Calculated properties

rock-salt TiN (Fm-3m); r2SCAN; DOS within ~0.2 eV of E<sub>F</sub>: 0.407 states/eV per atom; avg. Fermi velocity v<sub>F</sub>: 7.313 10⁵ m/s; isotropically averaged Drude plasma energy: 7.861 eV; direction-averaged resistivity scaling figure of merit (ρ<sub>0λ</sub>): 6.006 10⁻¹⁶ Ω m²; vs measured: plasma energy = 7 eV
LaAs (Fm-3m), on the lattice of LaP; LDA (remark: doubtful); DOS within ~0.2 eV of E<sub>F</sub>: 0.135 states/eV per atom
Ti<sub>2</sub>VCN<sub>2</sub> (#139); vdW-DF-C09; DOS within ~0.2 eV of E<sub>F</sub>: 0.395 states/eV per atom
A15 trichromium silicide; r2SCAN; DOS within ~0.2 eV of E<sub>F</sub>: 0.650 states/eV per atom